Relaxed structures from a DFT study of the etch step *Hf + *OH + HF(g) + H2O(g) → *Hf-F + H2O(g) + H2O(g) (HF turning OH into H2O, with H2O as the proton's relay) on hydroxylated monoclinic HfO2(-111), with 2.3 terminal OH and 2.3 bridging OH per nm²

They can include metastable forms and reference structures, such as a clean host or a free molecule. Learned potentials proposed many of the starting structures, and made any amorphous part.

A slab (FH11Hf36O77), relaxed in r2SCAN+rVV10 with the first 45 atoms held:
125
Lattice="11.8704 0 0 -4.9449 11.0328 0 0 0 27.5" pbc="T T F"
H 5.751 0.775 6.004
H 0.148 4.439 6
H 6.411 8.122 6.001
O 6.536 0.742 6.556
O 0.933 4.409 6.553
O 7.196 8.091 6.554
H 7.313 2.317 6.789
H 1.708 5.995 6.787
H -3.897 9.674 6.787
O 7.827 3.063 7.194
O 2.221 6.74 7.193
O -3.384 10.418 7.194
O 10.59 0.437 7.717
O 4.985 4.115 7.717
O -0.62 7.793 7.717
O 4.18 0.523 7.891
O -1.425 4.201 7.891
O 4.84 7.878 7.891
O 1.743 1.992 8.309
Hf 9.5 2.307 8.263
O 8.008 5.67 8.308
Hf 3.895 5.984 8.263
O 2.403 9.348 8.307
Hf -1.71 9.662 8.263
Hf 6.26 0.164 8.485
O 8.253 0.694 8.528
Hf 3.756 2.563 8.468
Hf 0.655 3.841 8.484
O 2.648 4.372 8.528
Hf -1.849 6.241 8.467
Hf 6.92 7.519 8.484
O -2.957 8.05 8.527
Hf 4.416 9.918 8.467
Hf 0.508 0.409 8.787
Hf 6.774 4.087 8.787
Hf 1.168 7.764 8.787
O 5.817 2.115 9.188
O 0.213 5.793 9.187
O 6.478 9.47 9.187
O -0.555 2.245 9.378
O 5.71 5.923 9.378
O 0.105 9.6 9.378
O 8.502 3.201 9.728
O 2.897 6.879 9.728
O -2.708 10.556 9.728
O 3.698 2.767 10.435
O -1.907 6.445 10.436
O 4.359 10.118 10.435
O 6.613 0.147 10.786
O 1.007 3.826 10.787
O 7.275 7.506 10.791
O 0.206 0.298 10.939
O 6.471 3.977 10.939
O 0.864 7.654 10.939
Hf 5.491 1.978 11.297
Hf -0.115 5.655 11.298
Hf 6.151 9.333 11.298
Hf -0.267 2.276 11.547
Hf 5.998 5.954 11.548
Hf 0.393 9.632 11.547
O 4.224 0.414 11.615
O -1.38 4.09 11.62
O 4.887 7.768 11.624
O 9.625 1.68 11.673
O 4.021 5.36 11.677
O -1.586 9.037 11.681
Hf 8.512 3.492 11.751
Hf 2.906 7.172 11.752
Hf -2.697 10.854 11.751
Hf 8.36 0.118 11.986
Hf 2.755 3.797 11.987
Hf -2.848 7.471 11.99
O 1.77 1.796 12.355
O 8.037 5.469 12.356
O 2.431 9.147 12.356
O 7.237 1.949 12.502
O 1.632 5.629 12.503
O -3.971 9.307 12.515
O 4.551 3.008 12.847
O 5.213 10.369 12.845
O -1.059 6.682 12.851
O -0.28 2.529 13.579
O 5.987 6.201 13.581
O 0.389 9.901 13.575
O 8.802 3.519 13.922
O 3.198 7.202 13.923
O -2.412 10.889 13.921
O 2.424 3.657 14.084
O -3.193 7.327 14.092
O 3.086 11.012 14.083
Hf 1.47 1.682 14.516
Hf 7.74 5.347 14.508
Hf 2.128 9.036 14.514
O 5.595 1.39 14.739
O -0.01 5.064 14.74
O 6.25 8.741 14.722
Hf 7.589 1.922 14.81
Hf 4.494 3.211 14.812
Hf 1.983 5.602 14.809
Hf -1.115 6.888 14.817
Hf -3.615 9.286 14.786
Hf 5.154 10.564 14.81
O 0.244 0.087 15.012
Hf -1.258 3.464 15.04
O 6.508 3.769 15.009
Hf 5.003 7.147 15.03
O 0.902 7.448 15.002
Hf -0.6 10.82 15.039
O 9.664 1.564 15.405
O 4.059 5.245 15.404
O -1.545 8.917 15.352
O 3.264 1.665 15.573
O -2.344 5.333 15.573
O 3.923 9.019 15.574
O 0.418 2.711 16.101
O 6.682 6.382 16.107
O 1.075 10.065 16.098
H 0.932 3.46 16.506
H 7.201 7.081 16.547
H 1.589 10.812 16.507
O 7.302 1.331 16.732
O 1.697 5.009 16.731
F -3.865 8.775 16.676
H 8.081 1.294 17.293
H 2.476 4.974 17.293
